First-principles data

1. Ni₃Sn₄(100)/scandium(III) selenide (001): r²SCAN+rVV10 shortest distance across 2.27 Å, interface dipole -0.258 eV